Simulation summary

aqueous oxidation of the Si-Sb bond of SiF3-SbH2 (a cluster model of antimony-doped silicon) by H2O2, multistep oxidation in 1 M etchant with 3 extra explicit solvent waters by ωB97M-V/C-PCM//B3LYP-D4 (remark: this method missed its lab check) → relative Gibbs energy of the pre-reactive complex (25 °C, separated reactants as zero) 33.1 kJ mol⁻¹, free energy of TS1 (Si–O formation with H transfer) relative to the isolated reactants at 25 °C 32.7 kJ mol⁻¹, ΔG(INT) vs. separated reactants (adduct, 25 °C) 40.5 kJ mol⁻¹, G(TS2) − G(separated reactants) at 25 °C (TS2: Sb–O formation, Si–Sb and O–O cleavage, H transfer) 61.1 kJ mol⁻¹, product-complex free energy at 25 °C, referenced to the free reactants -413.4 kJ mol⁻¹